First-principles data

CaSb2O4 (Pbcm) by r2SCAN => calculated band gap 3.03 eV
Cu₂SiTeSe₂ (Cc, no. 9), (0 1 0) facet by r2SCAN+rVV10 => surface energy 0.55 J/m²